Calculated properties

rev-vdW-DF2 predicts that Hf(CH3)Cp adsorbed on Hf/N-terminated HfN(100) (remark: the program warned about an electronic state) has a shortest bond from adsorbate Hf to surface N of 2.11 Å, a shortest bond from adsorbate Hf to surface Hf of 3.09 Å, a shortest bond from adsorbate C to surface Hf of 2.51 Å, a longest Hf-C bond length within the adsorbate of 2.55 Å and a longest C-C bond length within the adsorbate of 1.44 Å.
vdW-DF2 gives Hf(OiPr)4 adsorbed on bare TiN(100) (non-dissociative adsorption, θ = 0.56 nm⁻²) a shortest bond from adsorbate Hf to surface N of 2.01 Å.